{"compound": "COOH on Ir(211) in the presence of preadsorbed EtCp (1.6 ligands/nm²)", "system": "1.82 nm² cell", "method": "r2SCAN+rVV10//rev-vdW-DF2", "remark": "the same calculation in rev-vdW-DF2 missed its lab check on clean surfaces", "E_form (ref. H2O(g), CH4(g), H2(g)) [eV]": 0.67}
{"compound": "interstitial oxygen near the interface between amorphous Al2O3 and bixbyite In2O3(001)", "system": "2.7 Å into the amorphous Al2O3 from interface 2, bonded to 1 Al + 1 In + 1 O at charge +2, bonded to 2 Al + 2 In at charge -2, Fermi level at the VBM of bixbyite In2O3, against O2 molecules", "method": "HISS", "remark": "one site in one model; the defect moves or rebonds away from this site; not converged with the cell's size; its depth differs with its charge; not checked against measurements", "E^f (q = -1) [eV]": 3.98}
{"compound": "an In vacancy near the interface of Al2O3 on In-terminated InP(001)", "system": "6.5 Å into the InP from interface 1, the upper cation-terminated (001) face of InP against Al2O3, at a site bonded to 4 P, Fermi level at the VBM of InP, against tetragonal In", "method": "r2SCAN", "remark": "one site in one model; the defect moves or rebonds away from this site; not converged with the cell's size; not checked against measurements", "E^f (q = +1) [eV]": 2.61}
{"compound": "Ga replacing Hf near the interface of an amorphous HfO2 layer on amorphous InGa3Zn2O8", "system": "0.5 Å into the amorphous HfO2 from interface 1, at a site bonded to 6 O, Fermi level at the VBM of amorphous InGa3Zn2O8, against α-Ga and hcp Hf", "method": "HSE06", "remark": "one site in one model; not converged with the cell's size; a hybrid's energy for a metal is a doubtful reference; not checked against measurements", "E^f (q = 0) [eV]": 7.26, "E^f (q = -1) [eV]": 8.48}
{"compound": "CH2 on Cl/Rh(111) at an Cl precoverage of 6.0 atoms/nm²", "system": "1.01 nm² cell", "method": "optB88-vdW//rev-vdW-DF2", "remark": "the same calculation in rev-vdW-DF2 missed its lab check on clean surfaces", "ΔE_form (ref. CH4(g) and H2(g)) [eV]": 1.05, "E_ads − E_ads(clean surface), positive if weaker [eV]": 0.30}
{"compound": "oxygen interstitial near the heterointerface of an amorphous SiO2 film on amorphous InGaZnO4", "system": "4.7 Å into the amorphous InGaZnO4 from interface 1, bonded to 1 Ga + 1 In + 1 O at charge +2, bonded to 2 Ga + 2 In at charge -2, Fermi level at the VBM of amorphous InGaZnO4, against O2 molecules", "method": "HISS", "remark": "one site in one model; includes a wider rearrangement of the stack; not converged with the cell's size; not checked against measurements", "E^f (q = -1) [eV]": 4.21, "E^f (q = -2) [eV]": 5.99}
{"compound": "near-interface V_Si at the polar faces of 4H-SiC under nitrided SiO2", "system": "6.4 Å into the 4H-SiC from interface 2, the C face, (000-1), of 4H-SiC against nitrided SiO2, at a site bonded to 4 C, Fermi level at the VBM of 4H-SiC, against Si", "method": "HISS", "remark": "one site in one model; not checked against measurements", "E^f (q = -1) [eV]": 10.01, "E^f (q = -2) [eV]": 12.78, "E^f (q = -3) [eV]": 15.90, "E^f (q = -4) [eV]": 19.52}
{"compound": "O vacancy near the amorphous Y2O3/amorphous SiO2 interface", "system": "1.3 Å into the amorphous SiO2 from interface 1, at a site bonded to 2 Si + 1 Y, Fermi level at the VBM of amorphous Y2O3, against O2 molecules", "method": "HSE06", "remark": "one site in one model; not checked against measurements", "E^f (q = 0) [eV]": 5.63}